DFT results

Task: estimate the r²SCAN+SOC result for TiNb2Ga4 (I4/mmm).
Answer: density of states within about 0.2 eV of the Fermi energy 0.276 states/eV per atom

Q: What does AM05 give for a neutral Ge vacancy in tetragonal NbTi₂Ge₂ (P4/mbm, tetragonal) (supercell of 40 atoms)?
A: The density of states within about 0.4 eV of the Fermi energy is 0.654 states/eV per atom.